First-principles data

[r2SCAN] Os3Ti2Si (Immm), temperature: 1200, phases: crystal: volume of the crystal at 1200 K, by ab initio dynamics = 14.27 Å³ per atom
[r2SCAN] Sc2S3 (P-1), temperature: 1200, phases: crystal: volume of the crystal at 1200 K, by ab initio dynamics = 22.27 Å³ per atom